Calculated properties

At the transition-state theory on rev-vdW-DF2//r²SCAN+rVV10 level, the reaction O-H* + Si2H6 → O-SiH2(SiH3)* + H2 on a-Al2O3 with a surface OH coverage of 7.2 per nm² (1.11 nm² slab cell, gas phase at 10 Pa) (remark: this method missed its lab check on sticking probabilities; includes a surface proton's move; one patch of a glass that a learned potential made; the slab has a lower form; with estimated vibrations) shows a log10 of the rate constant of the reaction from the adsorbed state in s⁻¹ (250 °C) of 2.7.
According to r²SCAN ΔSCF, a Ge-for-Si substitution complexed with a Si vacancy defect in α-quartz silica (charge 0, atom: O with 2 O at 1.45 to 1.46 Å, part of the defect) (remark: such values missed their lab check; less sure, as charge may have moved towards the hole) has a core-level O 1s binding-energy shift (relative to the perfect crystal) of 2.96 eV and a final-state (screening) part of the O 1s shift (relative to the perfect crystal) of -0.77 eV.
At the DFT-r2SCAN level, Sc-doped wurtzite AlN with Sc on 16.7% of cation sites (biaxially strained (+2%) (0001) film, single Al40Sc8N48 SQS, coherent polarization reversal through the layered hexagonal phase) (remark: the same calculation in r2SCAN+rVV10 missed its lab check; real films switch at far lower fields) shows an intrinsic coercive field from the path's steepest slope (forward) of 22.3 MV/cm and an intrinsic coercive field from the path's steepest slope (backward) of 22.2 MV/cm.
At the r²SCAN-D4//ωB97X-D3(BJ) (ωB97X-V for some structures) level, the ligand-exchange pathway from MoF6 + AlI3 to MoF5I + AlFI2 in the gas phase (remark: not checked against measurements) shows a transition-state enthalpy at 298 K (relative to the separated reactants, singlet path, step 1 of 2) of -21.5 kJ/mol.
At the LAK level, Pd5GaAs in P4/mmm (r2SCAN structure) shows a product ρλ of resistivity and mean free path (constant mean free path, along a) of 37.2 ×10⁻¹⁶ Ω m², a product ρλ of resistivity and mean free path (constant mean free path, along c) of 29.8 ×10⁻¹⁶ Ω m² and a product ρλ of resistivity and mean free path (constant mean free path, from the conductivity's mean over directions) of 34.4 ×10⁻¹⁶ Ω m².
At the HSE06 on r²SCAN geometries level, a Ga atom (bonded to 6 O; 3.85 Å from the defect) at an O vacancy holding one H (charge +1; as H on metal; the missing O was bonded to 3 Ga; nearest metals Ga at 1.7 Å, Ga at 2.5 Å, Ga at 2.6 Å, Ga at 3.6 Å and Ga at 3.6 Å) in Ga2O3 in the amorphous phase (remark: such values missed their lab check; a learned potential made the glass; includes a lasting rearrangement of the glass) shows a quadrupole coupling C_Q of ⁷¹Ga of -19.5 MHz.
At the r²SCAN-D4//ωB97X-D3(BJ) level, the gas-phase ion-pair dissociation e⁻ + CuCl(PF3) → Cu(PF3)⁺ + Cl⁻ + e⁻ (remark: not checked against measurements) shows a thermochemical threshold energy at 0 K of 8.23 eV.
According to PBE0-D3(BJ)//ωB97X-D3(BJ), the gas-phase ion-pair dissociation e⁻ + NbF4(NCO) → NbF3(NCO)⁺ + F⁻ + e⁻ (remark: not checked against measurements) has a thermochemical threshold energy at 0 K of 9.55 eV.
At the DFT-r2SCAN level, an O atom (bonded to 4 Zn; 2.98 Å from the defect) at an O vacancy (charge +2; the missing O was bonded to 4 Zn; nearest metals Zn at 2.1 Å, Zn at 2.3 Å, Zn at 2.3 Å, Zn at 2.4 Å and Zn at 2.9 Å) in amorphous Ga-Zn oxide (Ga:Zn = 1:5) (remark: such values missed their lab check; a learned potential made the glass) shows a quadrupole coupling C_Q of ¹⁷O of -1.72 MHz and a field-gradient asymmetry η of 0.87.
According to r²SCAN ΔSCF on r²SCAN+rVV10 geometries, a C atom (bonded to H, 2 C and Ru; one of 3 alike) of intact adsorbed (2,4-dimethylpentadienyl)(ethylcyclopentadienyl)ruthenium on bare W(110) (coverage 0.88 per nm²) (remark: its lab check passed, but had no case like this; partly dissociated, with a bond stretched by over 18%) has a core-level C 1s binding energy (from the Fermi level, calibrated to one measured line) of 284.67 eV.
According to DFT-PBEsol, the band of the Si-Si stretch of SiH2 bonded to Cl and Si (mixed with the motion of the slab's own bonds; one mode per cell) at the reacting site after the step SiH2Cl2(g) → SiH2Cl* + Cl* (at an adatom and the nearest rest atom (bare Si and bare Si)) on clean Si(111)-2×2 with adatoms (lateral cell size 1.5 nm²) (remark: the product may have lower forms) has a mean length of the stretching bonds of 2.348 Å.
According to rev-vdW-DF2, Pt(MeCp)(CH2)(CH3)2 adsorbed on Si-terminated PtSi(011) (axes b < a < c) has a shortest bond from adsorbate Pt to surface Pt of 2.94 Å, a shortest bond from adsorbate C to surface Si of 1.81 Å, a longest Pt-C bond length within the adsorbate of 2.22 Å and a longest C-C bond length within the adsorbate of 1.55 Å.
At the DFT-HSE06 level, substitutional La in cubic diamond (carbon) (in the q = +1 charge state) (remark: from a small supercell, whose images affect the defect strongly) shows an on-site force constant of La (softest direction) of 33.3 eV/Å², an on-site force constant of La (intermediate direction) of 33.3 eV/Å² and an on-site force constant of La (stiffest direction) of 84.6 eV/Å².
According to transition-state theory on rev-vdW-DF2//r²SCAN+rVV10, the reaction O-H* + MoO2Cl2 → O-MoO2Cl* + HCl on 4H-SiC(0001) surface with one OH group bonded to each topmost Si (0.98 nm² slab cell, gas phase at 10 Pa) (remark: not checked against measurements; on the hexagonally stacked one of this polytype's two terraces) has a Arrhenius activation energy of desorption of the gaseous product (250 °C) of 0.21 eV and a log10 of the rate constant of desorption of the gaseous product in s⁻¹ (250 °C) of 12.4.
At the LAK on r²SCAN geometries level, a Ga atom (neighbours O at 1.81, 1.84, 1.86 and 1.91 Å; nearest metal Zn at 3.10 Å; 2.97 Å from the defect) at interstitial H (charge 0; as H on metal; nearest metals Zn at 1.6 Å, In at 2.0 Å, Zn at 2.5 Å, Zn at 2.7 Å and Ga at 3.0 Å) in amorphous InGaZnO4 (remark: a learned potential made the glass; the structure isn't a minimum in HSE06; the isotropic part lacks core polarization; this form is never the stable one in HSE06) shows an isotropic ⁶⁹Ga hyperfine coupling of -28.0 MHz, a principal ⁶⁹Ga hyperfine value (smallest in size) of -26.9 MHz, a principal ⁶⁹Ga hyperfine value (middle in size) of -28.0 MHz and a principal ⁶⁹Ga hyperfine value (largest in size) of -29.1 MHz.
At the r²SCAN with semicore states level, a Ga atom (bonded to 4 O at 1.80 to 1.86 Å) in amorphous mixed oxide of indium, gallium and zinc in the atomic proportions 3:1:1 (no defects, quench #1) (remark: such values missed their lab check; a learned potential made the glass) shows a quadrupole coupling C_Q of ⁷¹Ga of -15.4 MHz.
At the rev-vdW-DF2 level, an ordered monolayer of the carboxylic acid C9H18O2 (R-COOH → RCOO* + ½ H2, R = octyl) on bare (110)-oriented molybdenum surface (packing density 4.09 molecules/nm², 2 per supercell) (remark: not checked against measurements; a carboxylate has bent over, and binds through its carbon too) shows a reaction energy per molecule (from the uncoated surface and the gas, negative if favourable) of -2.91 eV and a reaction energy per area (from the uncoated surface and the gas, negative if favourable) of -11.9 eV/nm².
According to r²SCAN+rVV10, a shorted capacitor of tetragonal (P4mm) PbTiO3 (001) between TiN(001) electrodes (17 cation planes thick, ending in TiO2, rock-salt TiN strained to fit the film, abrupt single-domain model, planes counted from the interface that the polarization points away from) (remark: not checked against measurements; the electrode is strained by up to 8.1%) has a mean cation Bader charge in cation plane 7 of 2.29 e, a mean cation Bader charge in cation plane 8 of 1.43 e, a mean cation Bader charge in cation plane 9 of 2.28 e, a mean cation Bader charge in cation plane 10 of 1.43 e, a mean cation Bader charge in cation plane 11 of 2.28 e and a mean cation Bader charge in cation plane 12 of 1.43 e.
At the DFT-r2SCAN level, a Zn atom (bonded to 4 O at 1.92 to 2.15 Å) in amorphous mixed oxide of indium, gallium and zinc in the atomic proportions 1:3:6 (no defects, quench #4) (remark: such values missed their lab check; a learned potential made the glass) shows a quadrupole coupling C_Q of ⁶⁷Zn of 25.0 MHz and a field-gradient asymmetry η of 0.67.
According to r²SCAN+rVV10, polar orthorhombic (Pca21) ZrO2 with Zn on 3.12% of the cation sites and compensating vacancies on 1.56% of the O sites (stress-free, one quasi-random Zr31ZnO63 cell) (remark: not checked against measurements) has a Hill bulk modulus of 202 GPa and a Hill shear modulus of 101 GPa.
At the r²SCAN on r²SCAN+rVV10 geometries level, intact adsorbed HCOOH on bare (111)-oriented iridium surface (surface coverage 0.98 nm⁻²) shows a work function with the adsorbate of 4.80 eV.
At the r²SCAN+rVV10//rev-vdW-DF2 level, the dissociation of adsorbed Mo(NH2)(OH) into adsorbed Mo(NH)(OH) and H on Mo/N-terminated β-Mo2N(001) (remark: this method puts whole depositions too far uphill; the program warned about an electronic state) shows a reaction energy (each species adsorbed separately) of -0.16 eV.
According to CCSD(T)//ωB97X-D3(BJ), the gas-phase ion-pair formation e⁻ + HNEt2 → NHEt⁺ (rearranged) + C2H5⁻ + e⁻ (parent molecule: diethylamine) (remark: not checked against measurements) has a thermochemical threshold energy at 0 K of 9.05 eV.
According to r²SCAN ΔSCF on r²SCAN+rVV10 geometries, a surface Si atom (bonded to 2 Co and 2 Si, and to S of the adsorbate; level with the adsorbate-free surface's top heavy atom; one of 2 alike) beside adsorbed atomic S on clean CoSi2(111) surface with Si–Co–Si trilayer termination (surface coverage 0.91 nm⁻²) (remark: its lab check passed, but had no case like this; a bond of the surface opens) has a core-level Si 2p3/2 binding energy (from the Fermi level, calibrated to one measured line) of 99.22 eV, a core-level Si 2p3/2 binding-energy shift (relative to the substrate's own line) of -0.17 eV, an initial-state part of the Si 2p3/2 shift (relative to the substrate's own line) of 0.09 eV and a final-state (screening) part of the Si 2p3/2 shift (relative to the substrate's own line) of -0.26 eV.
According to PBEsol on r²SCAN geometries, Ga_Rh at the (110) APB in rhodium aluminide in Pm-3m, cubic (fault vector 1/2[1-11], slid laterally off the ideal configuration) (remark: not checked against measurements) has a segregation energy (on the site nearest the fault plane, negative if bound) of -1.368 eV.
At the RPBE level, titanium at a Σ5 coincidence-site-lattice symmetric tilt boundary in fcc Rh, (310) plane and [001] tilt axis (1.09 at/nm² of solute) (remark: the same calculation in r2SCAN missed its lab check) shows a segregation energy from its most stable site in bulk Rh (negative if bound) (most stable site) of -0.16 eV.
At the LAK on r²SCAN geometries level, an In atom (bonded to 5 O; 2.48 Å from the defect) at an O vacancy (charge +2; the missing O was bonded to 3 In and 1 Zn; nearest metals In at 2.4 Å, In at 2.4 Å, In at 2.5 Å, Zn at 2.5 Å and Zn at 3.2 Å) in amorphous mixed oxide of indium, gallium and zinc in the atomic proportions 4:1:1 (remark: such values missed their lab check, which had only other elements; a learned potential made the glass) shows a quadrupole coupling C_Q of ¹¹⁵In of 448 MHz.
According to TASK, H interstitial near the amorphous Al2O3/amorphous InGaZnO4 interface (amorphous Al2O3 layer, 5.2 Å away from interface 2, bonded to 1 oxygen when the charge is +1 and to 3 aluminum when it is -1) (remark: one site in one model; its depth differs with its charge; the same calculation in HSE06 missed its lab check) has an effective correlation energy U (charge 0) of -3.53 eV.
At the ωB97M-V//ωB97X-D3(BJ) level, the gas-phase electron-impact dissociative ionization Co(CO)2 + e⁻ → CO⁺ + Co(CO) + 2e⁻ (remark: not checked against measurements; the double hybrid and the other functionals disagree; spin-contaminated) shows a thermochemical threshold energy at 0 K of 15.81 eV.
At the PBEsol ΔSCF on r²SCAN+rVV10 geometries level, a C atom (bonded to 2 O and C) of intact adsorbed acetic acid on bare (0001)-oriented ruthenium surface (surface coverage 0.99 nm⁻²) (remark: not checked against measurements) shows a core-level C 1s binding-energy shift (relative to C bonded to 2 O and C in gaseous AcOH, after adding the adsorbate-free surface's work function) of -2.49 eV.
According to harmonic transition-state theory on r²SCAN+rVV10//rev-vdW-DF2, the reaction Al(acac)Cl2* → Al(acac)Cl* + Cl* on Al-terminated θ-CuAl2(001) (acac: acetylacetonate) (remark: the same calculation in rev-vdW-DF2 missed its lab check on barriers; an adsorbate has partly split) has a log10 of the forward rate constant in s⁻¹ (200 °C) of 10.5, a log10 of the forward rate constant in s⁻¹ (300 °C) of 10.9 and a log10 of the forward rate constant in s⁻¹ (400 °C) of 11.1.
At the r²SCAN with a full core hole level, an O atom (of a hydroxyl; neighbours Zn at 2.08 Å (which has 4 O), Zn at 2.08 Å (4 O), Zn at 2.23 Å (4 O); H at 0.971 Å; 0.97 Å from the defect) at interstitial H (charge +1; as a hydroxyl; nearest metals Zn at 2.5 Å, Zn at 2.6 Å, Zn at 2.6 Å, Zn at 2.7 Å and Zn at 2.7 Å) in indium zinc oxide (amorphous, 1 In per 1 Zn) (remark: such values missed their lab check; a learned potential made the glass; the structure isn't a minimum in HSE06; includes a lasting rearrangement of the glass) shows a shift of the onset of the O K-edge absorption (relative to the same atom without the defect) of 2.02 eV and a shift of the centroid of the O K-edge absorption (relative to the same atom without the defect) of 0.75 eV.